Simulation summary

Crystal & Space group & Theory & Remark & Hole mass (harmonic mean over directions) [m_e] \\
\hline
orthorhombic Hg2Zn2S3Se & No. 25 & PBE & doubtful: the gap is so narrow that the bands may be inverted & 0.114 \\